Computed values

HSE06 gives H_{i}-C_{i} in 4H-SiC (P63mc) (4H polytype, charge 0, spin 1/2, about Cs symmetry) a net spin on all the C atoms of 0.82 electrons, a net spin on all the H atoms of 0.01 electrons and a net spin on all the Si atoms of 0.17 electrons.